DFT results

monoclinic HfO2, complex formed by a W-for-Hf substitution and a vacancy on the Hf sublattice, net spin 0 μB at charge -2 and 1 μB at charge -3 / HISS (remark: such values missed their lab check) / ΔE_rel at q = -2, initial geometry q = -3: 1.07 eV / electron–phonon coupling strength (Huang–Rhys factor) in charge state -2, from the geometry of charge state -3: 21 / energy of the effective phonon mode at charge -2, 1D configuration coordinate for the -2/-3 transition: 44 meV / ΔE_rel at q = -3, initial geometry q = -2: 1.03 eV / electron–phonon coupling strength (Huang–Rhys factor) in charge state -3, from the geometry of charge state -2: 21 / energy of the effective phonon mode at charge -3, 1D configuration coordinate for the -2/-3 transition: 44 meV
α-quartz SiO2 (P3221), complex formed by a F-for-O substitution and a vacancy on the O sublattice, net spin 0 μB at charge +3 and 1 μB at charge +2, in a metastable form at charge +2 / DFT-HSE06 (remark: one charge is never the lowest (negative U); the pair isn't bound at some charges; an unsure charge correction; from an extrapolated curve; such values missed their lab check) / ΔE_rel at q = +2, initial geometry q = +3: 3.79 eV
HfZrO4 (Pc), Si-for-Hf substitution, net spin 0 μB at charge 0 and 1 μB at charge -1, in a metastable form at charge 0 / DD-r²SCAN (remark: from an extrapolated curve; such values missed their lab check) / ΔE_rel at q = -1, initial geometry q = 0: 1.93 eV / electron–phonon coupling strength (Huang–Rhys factor) in charge state -1, from the geometry of charge state 0: 64
sapphire (Al2O3), complex formed by a Si-for-Al substitution and interstitial H, net spin 1 μB at charge -1 and 0 μB at charge -2, in a metastable form at charge -2 / DD-r²SCAN (remark: such values missed their lab check) / ΔE_rel at q = -1, initial geometry q = -2: 1.88 eV / electron–phonon coupling strength (Huang–Rhys factor) in charge state -1, from the geometry of charge state -2: 25 / energy of the effective phonon mode at charge -1, 1D configuration coordinate for the -1/-2 transition: 69 meV / ΔE_rel at q = -2, initial geometry q = -1: 1.91 eV / electron–phonon coupling strength (Huang–Rhys factor) in charge state -2, from the geometry of charge state -1: 26 / energy of the effective phonon mode at charge -2, 1D configuration coordinate for the -1/-2 transition: 67 meV
Si, substitutional Ag dopant / DFT-HSE06 (remark: unreliable, as a larger cell changes the relaxation energy greatly) / relaxation energy E_rel (hole capture, initial charge -1): 0.15 eV
rutile SnO2, Ag-for-Sn substitution, net spin 0 μB at charge +1 and 1 μB at charge 0 / DFT-HSE06 (remark: such values missed their lab check) / ΔE_rel at q = +1, initial geometry q = 0: 0.82 eV / electron–phonon coupling strength (Huang–Rhys factor) in charge state +1, from the geometry of charge state 0: 15 / energy of the effective phonon mode at charge +1, 1D configuration coordinate for the +1/0 transition: 47 meV / ΔE_rel at q = 0, initial geometry q = +1: 0.90 eV / electron–phonon coupling strength (Huang–Rhys factor) in charge state 0, from the geometry of charge state +1: 17 / energy of the effective phonon mode at charge 0, 1D configuration coordinate for the +1/0 transition: 45 meV
rutile (TiO2), Ru-for-Ti substitution, net spin 3 μB at charge +1 and 2 μB at charge 0, in a metastable form at charge +1 / DD-r²SCAN (remark: depends on the cell's size; such values missed their lab check) / ΔE_rel at q = +1, initial geometry q = 0: 0.83 eV / electron–phonon coupling strength (Huang–Rhys factor) in charge state +1, from the geometry of charge state 0: 17 / energy of the effective phonon mode at charge +1, 1D configuration coordinate for the +1/0 transition: 40 meV / ΔE_rel at q = 0, initial geometry q = +1: 0.84 eV / electron–phonon coupling strength (Huang–Rhys factor) in charge state 0, from the geometry of charge state +1: 18 / energy of the effective phonon mode at charge 0, 1D configuration coordinate for the +1/0 transition: 39 meV
4H-SiC, complex formed by an As-for-Si substitution and a vanadium-for-Si substitution, on the hexagonal site of Si and the quasi-cubic site of Si, net spin 0 μB at charge +2 and 1 μB at charge +1 / DFT-HSE06 (remark: the pair isn't bound at some charges; such values missed their lab check) / ΔE_rel at q = +2, initial geometry q = +1: 0.34 eV / electron–phonon coupling strength (Huang–Rhys factor) in charge state +2, from the geometry of charge state +1: 4.2 / energy of the effective phonon mode at charge +2, 1D configuration coordinate for the +2/+1 transition: 73 meV / ΔE_rel at q = +1, initial geometry q = +2: 0.34 eV / electron–phonon coupling strength (Huang–Rhys factor) in charge state +1, from the geometry of charge state +2: 4.3 / energy of the effective phonon mode at charge +1, 1D configuration coordinate for the +2/+1 transition: 72 meV
wurtzite AlN (P63mc), Sb on N's site, net spin 0 μB at charge 0 and 1 μB at charge -1 / DFT-r2SCAN (remark: one charge would lose its carrier to a band; such values missed their lab check) / ΔE_rel at q = 0, initial geometry q = -1: 1.30 eV / electron–phonon coupling strength (Huang–Rhys factor) in charge state 0, from the geometry of charge state -1: 29 / energy of the effective phonon mode at charge 0, 1D configuration coordinate for the 0/-1 transition: 41 meV / energy of the effective phonon mode at charge -1, 1D configuration coordinate for the 0/-1 transition: 42 meV / FWHM at 0 K of the luminescence from hole capture by a centre of charge -1: 0.61 eV
monoclinic InGaZnO4 (P2/m), complex formed by a Sn-for-Ga substitution and a vacancy on the In sublattice, with its cations ordered, on the In site with 6 O neighbours at a mean 2.19 Å, net spin 2 μB at charge +2 and 1 μB at charge +1 / DFT-HSE06 (remark: the same atoms are lower as another defect; from an extrapolated curve; such values missed their lab check) / ΔE_rel at q = +2, initial geometry q = +1: 1.03 eV / electron–phonon coupling strength (Huang–Rhys factor) in charge state +2, from the geometry of charge state +1: 32
β-Ga2O3 (C2/m), complex formed by a Ca-for-Ga substitution and a vacancy on the Ga sublattice, on the Ga site with 4 O neighbours at a mean 1.84 Å and the Ga site with 6 O neighbours at a mean 2.00 Å, net spin 2 μB at charge +2 and 1 μB at charge +1, in a metastable form at charge +2 and +1 / HISS (remark: one charge is never the lowest (negative U); the same atoms are lower as another defect; may be a broken-symmetry spin state; such values missed their lab check) / ΔE_rel at q = +2, initial geometry q = +1: 1.19 eV / electron–phonon coupling strength (Huang–Rhys factor) in charge state +2, from the geometry of charge state +1: 30 / energy of the effective phonon mode at charge +2, 1D configuration coordinate for the +2/+1 transition: 34 meV / ΔE_rel at q = +1, initial geometry q = +2: 1.47 eV / electron–phonon coupling strength (Huang–Rhys factor) in charge state +1, from the geometry of charge state +2: 34 / energy of the effective phonon mode at charge +1, 1D configuration coordinate for the +2/+1 transition: 39 meV